Calculated properties

When SrTe2 (space group I4/mcm) is calculated with r2SCAN+rVV10, the distance to the next valence band is 1.16 eV.

When monoclinic LiMn<sub>5</sub>Br<sub>12</sub> (space group No. 12) is calculated with r2SCAN+U+rVV10, the field gradient Vzz (Li) is -0.03 ×10²¹ V/m².

We ran DFT (r2SCAN) on orthorhombic Hf<sub>2</sub>NiC (space group No. 63) and found that its nearest neighbours (Hf–C) is 2.24 Å and its nearest neighbours (Ni–Ni) is 2.39 Å.

When tetragonal RuOF (space group No. 84) is calculated with DFT (r2SCAN), the elastic constant (C11) is 326 GPa, the elastic constant (C12) is 32.0 GPa, the elastic constant (C13) is 147 GPa, the elastic constant (C33) is 329 GPa, the elastic constant (C44) is 53.3 GPa and the elastic constant (C66) is 14.3 GPa.